Al3Mo2Si (space group P3112, #151) by DFT (r2SCAN) => formation enthalpy -0.30 eV/atom
Pa4Ge3 (space group I-43d, #220), (110) facet by DFT-PBEsol => surface energy γ 1.62 J/m^2
Ag8MgAl7O16 (space group R-3m) by DFT (r2SCAN) => formation enthalpy -2.09 eV/atom
GaAlGe2TeSe (space group R3m) by r²SCAN+rVV10 => ρ 4.79 g/cm3, decomposition energy (negative if stable) 19 meV/atom, cohesive energy Ec 3.77 eV/atom
Nd2Zn2I (space group P63/mmc) by r²SCAN+rVV10 => ρ 6.82 g/cm3, decomposition energy (negative if stable) 32 meV/atom, density of states at the Fermi energy 0.61 per eV per atom
CaSbBO5 (space group C2/c) by DFT (r2SCAN) => mean atomic volume 10.8 Å³ per atom
AgCa3Si3 (space group C2/m, #12) by DFT (r2SCAN) => calculated energy band gap 0.00 eV
GeSiSe4 (space group I-4, #82) by DFT (r2SCAN) => mean atomic volume 54.1 Å³ per atom
OsCo2Sc12Si2Sb (space group Immm, #71) by DFT (r2SCAN) => maximum local magnetic moment 0.58 Bohr magnetons, magnetization 0.00 T, energetic preference for ferromagnetism over the lowest-lying alternative ordering -4.9 meV per magnetic atom
Co2O3 (space group R-3c) by hybrid DFT (HSE06) => net magnetic moment μ 0.00 μB per atom
Ca2TaRu2 (space group I4/mmm) by DFT (r2SCAN) => formation enthalpy -0.17 eV/atom
Ga3Hg2La (space group Cmcm, #63) by DFT (r2SCAN) => modulus of elasticity in shear 12 GPa, modulus of elasticity in tension 34 GPa
ScGe4Te2 (space group P-3m1, #164) by DFT (r2SCAN) => formation enthalpy -0.48 eV/atom
RuMoSi (space group Pnma, #62) by DFT (r2SCAN) => ρ 8.94 g/cm3, decomposition energy (negative if stable) 52 meV/atom, cohesive energy Ec 5.93 eV/atom, density of states at the Fermi energy 0.50 per eV per atom
Mg30CuSrO32 (space group P4/mmm, #123) by r²SCAN+U (on a learned potential's structures, which DFT didn't relax again where its forces were small, with any size correction from that potential's own relaxations) => migration barrier Em for 3D O diffusion by the vacancy mechanism 2.25 eV
trirutile-type Al2TeO6, (100) facet by r²SCAN+rVV10 => surface energy γ 1.97 J/m^2
Pd2B (space group Pnnm) by DFT (r2SCAN) => elongation of the equilibrium crystal shape 1.12, flatness of the Wulff construction 1.03, fraction of the Wulff shape covered by the predominant {hkl} family 25 %, Wulff-averaged surface energy 1.63 J/m^2, E_f of a 5 nm nanoparticle -0.114 eV/atom, equilibrium crystal shape (ECS) sphericity Ψ 0.95
GaCo2Ge (space group Fm-3m, #225), (110) facet by RPBE => DFT-RPBE adsorption energy E_ads of H -0.06 eV
Al2GeTe2 (space group P-3m1, #164) by r²SCAN+rVV10 => formation enthalpy -0.37 eV/atom
CoRu3 (space group P-6m2) by DFT (r2SCAN) => bulk modulus B 291 GPa
VNi15Si8O32 (space group R-3m, #166) by r²SCANh => band gap calculated with the r2SCANh hybrid functional 1.96 eV
Zr11Lu12PO41N (space group Cm, #8) by HSEsol => net magnetic moment μ 0.00 μB per atom
Sc8Si5 (space group I4/mcm) by DFT (r2SCAN) (remark: the magnetic order is undecided) => maximum local magnetic moment 0.27 Bohr magnetons, magnetization 0.14 T, magnitude of the spin polarisation of the Fermi-level density of states 46 %, energetic preference for ferromagnetism over the lowest-lying alternative ordering 0.0 meV per magnetic atom
Ga11K31Te12 (space group P3, #143) by DFT (r2SCAN) => bulk modulus B 12 GPa